Calculated properties

Sc$_{5}$InN$_{6}$ in Pmmm by PET-OMAD-S (machine-learned potential) => bulk modulus 196 GPa
Nb2WMo in Pmmm by vdW-DF2 => bulk modulus 200 GPa
HfSn$_{2}$GeO$_{8}$ in Cmm2 by GGA-PBEsol => bulk modulus 208 GPa
HfRu$_{2}$Si$_{2}$ in I4/mmm by PET-OMat-S (machine-learned potential) => bulk modulus 193 GPa
Ce3CoSn in Pm-3m by PET-OMat-S (machine-learned potential) => bulk modulus 57 GPa
YAg4In in F-43m by GGA-PBEsol => bulk modulus 100 GPa
Th$_{4}$SiGe$_{3}$Se$_{4}$ in C2/m by GGA-PBEsol => bulk modulus 100 GPa
Ti3AgN in P63/mmc by PET-OMat-S (machine-learned potential) => bulk modulus 134 GPa
Sc3OsRuAu in I4/mmm by PET-OMAD-S (machine-learned potential) => bulk modulus 136 GPa
BeZn$_{2}$CdSe$_{4}$ in P$\bar{4}$2m by MACE-MPA-0 (machine-learned potential) => bulk modulus 57 GPa
TiAs$_{2}$O$_{6}$Cl$_{2}$ in P$\bar{3}$ by r²SCAN+D3(BJ) => bulk modulus 13 GPa
GeIBr$_{2}$ in C2/m by PET-OMat-S+D3(BJ) (machine-learned potential) => bulk modulus 7 GPa